We ran TASK on r2SCAN geometries on InGaZnO4 (R3m) with Mn on 11.1% of the Ga sites (1.4×10²¹ cm⁻³) (crystal with Ga and Zn in separate layers, periodic array of neutral dopants, at the undoped r2SCAN lattice, no spin-orbit coupling) (remark: not checked against measurements; other states lie between the host-like edges) and found that its theoretical shift in bandgap energy from the undoped to the doped crystal (host-like band edges) is 0.080 eV.
We ran r2SCAN on H_O-doped cubic SrTiO<sub>3</sub> (Pm-3m) at 2.08% O-site occupancy (1.0×10^21 cm^-3) (non-SOC calculation, ordered array of neutral impurities, host at its undoped r2SCAN lattice constants) (remark: the same calculation in HSE06 missed its lab check) and found that its theoretical shift in bandgap energy from the undoped to the doped crystal (host-like band edges) is 0.151 eV.
We ran TASK on r2SCAN geometries on In<sub>2</sub>O<sub>3</sub> (Ia-3) doped with selenium to 9.5×10²⁰ cm⁻³ (3.12% of the indium sites) (neutral impurity under periodic boundary conditions, site surrounded by 6 O, site-symmetry group 1, cell held at the undoped r2SCAN lattice, without spin-orbit coupling) (remark: the same calculation in HSE06 missed its lab check; another form is close in energy, and other methods may prefer it) and found that its theoretical shift in bandgap energy from the undoped to the doped crystal (host-like band edges) is 0.093 eV.
When arsenic-doped diamond (Fd-3m, 3.12% of C sites substituted, 5.5×10²¹ cm⁻³) (non-SOC calculation, ordered array of neutral impurities, host at its undoped r2SCAN lattice constants) is calculated with r2SCAN (remark: the same calculation in HSE06 missed its lab check), the theoretical shift in bandgap energy from the undoped to the doped crystal (host-like band edges) is -0.353 eV.
When AlP (F-43m) with Si on 3.12% of the Al sites (7.6×10²⁰ cm⁻³) (periodic array of neutral dopants, at the undoped r2SCAN lattice, no spin-orbit coupling) is calculated with HSE06 on r2SCAN geometries (remark: this method missed its lab check), the theoretical shift in bandgap energy from the undoped to the doped crystal (host-like band edges) is -0.043 eV.
When InGaZnO4 (R3m) with Ta on 6.25% of the Zn sites (7.7×10²⁰ cm⁻³) (crystal with Ga and Zn in separate layers, periodic array of neutral dopants, at the undoped r2SCAN lattice, site symmetry m, no spin-orbit coupling) is calculated with TASK on r2SCAN geometries (remark: the same calculation in HSE06 missed its lab check), the theoretical shift in bandgap energy from the undoped to the doped crystal (host-like band edges) is -0.070 eV.
We ran r2SCAN on r2SCAN+rVV10 geometries on 2H-phase MoTe<sub>2</sub> (P63/mmc) with 2% Re-for-Mo substitution (dopant concentration 2.6×10²⁰ cm⁻³) (bulk van der Waals crystal, ordered neutral dopants, lattice fixed at undoped-host r2SCAN+rVV10 values, mm2 (C2v) site, without spin-orbit coupling) (remark: not checked against measurements; another form is close in energy, and other methods may prefer it; other states lie between the host-like edges) and found that its theoretical shift in bandgap energy from the undoped to the doped crystal (host-like band edges) is 0.008 eV.
We ran HSE06 on r2SCAN geometries on Si<sub>3</sub>Ge (P-4m2) with a substitutional Sn concentration of 3.8×10²⁰/cm³ (1.04% of Si lattice sites) (long-range-ordered alloy, q = 0 dopant with periodic images, nearest neighbors 2 Si and 2 Ge, r2SCAN lattice of the undoped host, site point group mm2, no SOC) (remark: this method missed its lab check; another form is close in energy, and other methods may prefer it) and found that its theoretical shift in bandgap energy from the undoped to the doped crystal (host-like band edges) is -0.022 eV.
When 2H-WS2 (P63/mmc) with N on 1% of the S sites (3.7×10²⁰ cm⁻³) (bulk layered crystal, periodic array of neutral dopants, at the undoped r2SCAN+rVV10 lattice, no spin-orbit coupling) is calculated with TASK on r2SCAN+rVV10 geometries (remark: the same calculation in HSE06 missed its lab check), the theoretical shift in bandgap energy from the undoped to the doped crystal (host-like band edges) is -0.082 eV.
When InP (F-43m) with Sc on 1.56% of the In sites (3.1×10²⁰ cm⁻³) (periodic array of neutral dopants, at the undoped r2SCAN+rVV10 lattice, no spin-orbit coupling) is calculated with TASK on r2SCAN geometries (remark: the same calculation in HSE06 missed its lab check), the theoretical shift in bandgap energy from the undoped to the doped crystal (host-like band edges) is 0.061 eV.
We ran LAK on r2SCAN geometries on Al-doped GaN (P63mc, 1.39% of Ga sites substituted, 6.1×10²⁰ cm⁻³) (non-SOC calculation, ordered array of neutral impurities, host at its undoped r2SCAN lattice constants) (remark: the same calculation in HSE06 missed its lab check) and found that its theoretical shift in bandgap energy from the undoped to the doped crystal (host-like band edges) is 0.024 eV.
We ran r2SCAN on GaAlAs<sub>2</sub> (P-4m2) with a substitutional Cd concentration of 6.8×10²⁰/cm³ (6.25% of Al lattice sites) (non-SOC calculation, ordered alloy host at its undoped r2SCAN lattice constants, periodic neutral impurity array) (remark: the same calculation in HSE06 missed its lab check) and found that its theoretical shift in bandgap energy from the undoped to the doped crystal (host-like band edges) is -0.081 eV.